HfIrFeB2 (I-4m2)
functional: HISS
volume per atom: 11.3 Å³/atom